Simulation summary

## MgRh2Al (space group P4/mmm), (110) surface, 8.5 Å film
r²SCAN+SOC results
work function Φ: 4.45 eV

## tetragonal Au₂BaGaMg (space group I4̄m2), cadmium substitutional on gold, 1 in 10
r2SCAN meta-GGA results
ΔE_sub: 1.00 eV